C4H4N2OS (P2_1/c, No. 14) was studied in r2SCAN, where its r2SCAN gap without the coupling equals 2.55 eV.